DFT results

Formula; Symmetry; Case; Functional; Remark; Result
Fe4EuP12; #204; -; PBEsol+SOC; -; "density of states within about 0.4 eV of the Fermi level 0.648 states/eV per atom; largest spin moment on one atom 6.294 μB; largest orbital moment on one atom, in size 0.466 μB"
CoSe2; -; (001)-oriented film, slab thickness of about 10 Å; MS-B86bl; -; work function 5.22 eV
ScLaC; #59; -; hybrid DFT (HSE06); -; density of states within about 0.4 eV of the Fermi level 0.588 states/eV per atom
orthorhombic BeSiN2; Pna21; Mn substituting for Be, 1 in 8; hybrid DFT (HSE06); -; "lattice constant a 5.017 Å; lattice constant b 5.818 Å; lattice constant c 4.719 Å; mean distance from the doped site to its 4 nearest neighbours 2.011 Å; change in volume per atom 3.978 %"
Cd5HgS4Se2; P3m1; Ag substituting for Hg, 1 in 4; DFT (r2SCAN); doubtful: the moment doesn't fit the electron count, so bands are partly filled on this k-mesh; "net spin moment of the cell 0.556 μB; largest spin moment on one atom 0.077 μB"
Sn3TiS5Se3; #6; -; r2SCAN+D3(BJ); -; "lattice constant a 6.407 Å; lattice constant b 3.662 Å; lattice constant c 11.99 Å; β of the conventional cell 91.14 °"
MnCuGa; P-6m2; (11-20) surface, 8.1 Å film; DFT (r2SCAN); doubtful: it includes the strain energy of another functional's geometry; surface energy 1.45 J/m²
Co4NiAg3; Cmmm; -; PET-OMat-S (machine-learned potential); -; volume 13.5 Å³ per atom
Mg3CdZn2O6; C222; neutral Cd-on-Zn antisite, 24-atom cell; DFT-PBEsol; -; "theoretical widest gap near the Fermi level 1.384 eV; theoretical gap between filled and empty levels 1.384 eV"
Ir2Ni5Ga; Fmmm; (110) surface, 4.2 Å film; DFT (r2SCAN); doubtful; surface energy 1.91 J/m²
Ta2Nb4CN5; C2/m; -; DFT-PBEsol; -; elastic Debye temperature 668.7 K
Al3CuLa3Si2; #189; -; vdW-DF-cx; -; density of states within about 0.4 eV of the Fermi level 0.476 states/eV per atom
Pd5Cu4; I4/mmm; -; MEAM (force field); -; lowest optical phonon at the zone centre (negative if imaginary) 61.32 cm⁻¹
Ba5Zn6; P-6m2; -; HSEsol+SOC; -; density of states within about 0.4 eV of the Fermi level 0.705 states/eV per atom
Mo3TaCN3; #156; point defect V_C^×, 32-atom supercell; DFT-PBEsol; -; density of states within about 0.4 eV of the Fermi level 0.418 states/eV per atom
RhVTa2; #131; point defect Ti_Ta, 1/16 substitution; DFT (r2SCAN); -; substitution energy -0.40 eV
(001)-oriented In2RhLa surface; #63; thickness t = 4.0 Å; r2SCAN+SOC; doubtful: it includes the strain energy of another functional's geometry; surface energy 1.23 J/m²
AlAgSe2; #166; point defect Se_Al^×, 28-atom supercell; DFT (r2SCAN); -; "mean outward shift of the defect site's first shell of neighbours 0.106 Å; largest shift of a host atom 0.451 Å"
Au2BrI; -; Cl substituting for I in a sheet, 1 in 9; DFT-PBEsol; doubtful; electron affinity 3.03 eV
CaPS3; R-3; sheet, 3 layers; rVV10; -; electron affinity 4.23 eV
Mo3N2; #167; -; PET-OMAD-S (machine-learned potential); -; volume 11.1 Å³ per atom
V3SbRh12; #229; -; DFT (r2SCAN); -; "density of states within about 0.4 eV of the Fermi level 0.712 states/eV per atom; energy of mixing from VRh3 and SbRh3 in the Pm-3m structure 4.537 meV/atom"
In2YNaI6; #146; -; optB88-vdW; -; "theoretical widest gap near the Fermi level 2.410 eV; theoretical gap between filled and empty levels 2.410 eV"
As4S3Te3; #8; atomically thin sheet, 1L; rev-vdW-DF2; -; "mean distance to the nearest neighbour 2.544 Å; height between the outermost atoms 7.016 Å; lattice constant a 3.819 Å; lattice constant b 6.730 Å"